First-principles data

Calculations on the conversion of surface-bound HCHO to surface-bound HCO and one H adatom on Rh(111) with acac preadsorbed at an areal density of 1.9 nm⁻² (1.57 nm² cell, acac: acetylacetonate) with harmonic transition-state theory on rev-vdW-DF2 (remark: this method missed its lab check on clean surfaces' barriers; any barrier to entering the layer is left out) yield a log10 of the reactive sticking coefficient at 300 °C, neglecting site blocking by the layer of 0.0. Calculations on the elementary step H₂* → 2H* on Ir(111) in the presence of 7.8 NH* per nm² (1.03 nm² cell) with harmonic transition-state theory on optB88-vdW//rev-vdW-DF2 (remark: the same calculation in rev-vdW-DF2 missed its lab check on clean surfaces' barriers; the layer has a lower arrangement that the search missed; the barrier may be too high, as the path starts above the reactants' lowest state; counts from the reactant's rearranged layer; the top may be too high, as its layer is in a higher form than the reactant's; the saddle is mainly another motion than the bond's breaking) yield a log10 of the reactive sticking coefficient at 300 °C, neglecting site blocking by the layer of -5.4. Calculations on the reaction SiH2Cl2* → SiHCl2* + H* on Ni-terminated δ-Ni2Si(100) (axes b < a < c) precovered with 5.7 Cl per nm² (1.05 nm² cell) with harmonic transition-state theory on RPBE//rev-vdW-DF2 yield a log10 of the reactive sticking coefficient at 300 °C, neglecting site blocking by the layer of -6.2. Calculations on MoOF₄(ads) → MoF₄(ads) + O(ads) on Mo(110) at an O precoverage of 10.7 nm⁻² (1.12 nm² cell) with harmonic transition-state theory on optB88-vdW//rev-vdW-DF2 (remark: the same calculation in rev-vdW-DF2 missed its lab check on clean surfaces' barriers; the layer has a lower arrangement that the search missed; the layer rearranges into a higher form than its reference, and a lower one may exist; may be too fast, as any rise to the separated fragments isn't counted) yield a log10 of the reactive sticking coefficient at 300 °C, neglecting site blocking by the layer of 0.0.